crystal, system, theory, remark, ΔE vs. 0.5 SrTiO3 (perovskite) + 0.5 SrZrO3 (perovskite) [meV per formula unit]
a (110) superlattice of perovskite SrTiO3 and SrZrO3, "2 and 2 cation planes in turn, stress-free", HSE06 on r2SCAN+rVV10 geometries, not checked against measurements, 78.9